DFT results

* a-InZnO (In:Zn = 5:1), O atom (of those within 4 Å) whose 1s level changes most at an O vacancy holding one H (charge +1): r²SCAN ΔSCF (remark: not checked against measurements; a learned potential made the glass; some sites include a lasting rearrangement of the glass) O 1s XPS BE shift variability between sites (1 SD, n = 21) 0.30 eV
* non-crystalline In–Ga–Zn oxide with [In]:[Ga]:[Zn] = 2:1:2, hydroxyl's O at an O vacancy holding two H (charge +2): r²SCAN ΔSCF (remark: a learned potential made the glass; some sites aren't minima in HSE06; some sites include a lasting rearrangement of the glass) O 1s XPS BE shift variability between sites (1 SD, n = 7) 0.30 eV
* a-GaZnO (Ga:Zn = 1:1), O atom (of those within 4 Å) whose 1s level changes most at an O vacancy holding one H (charge +1): r²SCAN ΔSCF (remark: not checked against measurements; a learned potential made the glass; some sites include a lasting rearrangement of the glass) O 1s XPS BE shift variability between sites (1 SD, n = 24) 0.33 eV
* a-InZnO (In:Zn = 1:2), O atom (of those within 4 Å) whose 1s level changes most at an O vacancy (charge +2): r²SCAN ΔSCF (remark: not checked against measurements; a learned potential made the glass; some sites aren't minima in HSE06; some sites include a lasting rearrangement of the glass) O 1s XPS BE shift variability between sites (1 SD, n = 31) 0.35 eV